{"compound": "AlLiS2", "space_group": "I-42d", "method": "r²SCAN", "elastic modulus C13 [GPa]": 43.31, "elastic modulus C33 [GPa]": 67.50, "elastic modulus C44 [GPa]": 37.95, "isotropic Poisson ratio (VRH)": 0.289, "polycrystalline longitudinal elastic wave velocity vl [km s⁻¹]": 6.304, "S-wave velocity of the polycrystalline material [km s⁻¹]": 3.436}